1. Ru substituting for Ir at the Σ3 (112)[1-10] symmetric tilt grain boundary in CsCl-type IrAl, substituting for Ir 1.4 Å from the boundary plane, one solute atom per 0.88 nm²: r²SCAN (remark: not checked against measurements) energy change on moving the solute from a substitutional site in bulk IrAl to the segregation site 0.36 eV